Fe2RaP2 in I4/mmm by r²SCAN => magnetic moment per atom 0.00 μB/atom
LiMo2(PO4)3 in P-1 by r²SCAN+U => magnetic moment per atom 0.00 μB/atom
Ga2RhMn in P4/mmm by r²SCAN => magnetic moment per atom 0.70 μB/atom
Co2Fe in I4/mmm by r²SCAN => magnetic moment per atom 2.10 μB/atom
MnLi4Br6F in F-43m by r²SCAN+U+rVV10 => magnetic moment per atom 0.33 μB/atom
Al5Fe6Mn in Cmmm by r²SCAN => magnetic moment per atom 0.00 μB/atom
LiUO3 in R3c by r²SCAN+U => magnetic moment per atom 0.00 μB/atom
Ba2InIrO6 in Fm-3m by r²SCAN => magnetic moment per atom 0.20 μB/atom